Computed values

- Rb₂Pb₂AsBi [P3m1]: r²SCAN V/N 39.2 A^3/atom